compound	symmetry	system	theory	remark	result
Sn$_{6}$S$_{2}$SeTe$_{3}$	C2/m	Br at the Te position (site 2 of 2), 1 out of 9	r2SCAN	doubtful: the cells may differ in a second way, such as a distortion that only some of them made, so their differences needn't come from the stated change	lattice parameter a 7.638 Å; lattice constant b 13.24 Å; lattice parameter c 7.472 Å; average bond length at the dopant site (6 nearest neighbors) 3.278 Å; relative change in mean atomic volume 2.935 %
Cs$_{2}$CdS$_{2}$	Ibam	-	r2SCAN	-	lattice parameter a 7.426 Å; lattice constant b 14.04 Å; lattice parameter c 6.767 Å
monoclinic Na$_{3}$VF$_{6}$	-	Hf at the vanadium position, 1 out of 4	r2SCAN	-	lattice parameter a 5.504 Å; lattice constant b 5.768 Å; lattice parameter c 9.634 Å; average bond length at the dopant site (6 nearest neighbors) 2.001 Å; relative change in mean atomic volume 2.921 %
Nb$_{6}$WPd	I4/mmm	-	r2SCAN	-	lattice parameter a 4.607 Å; lattice parameter c 13.08 Å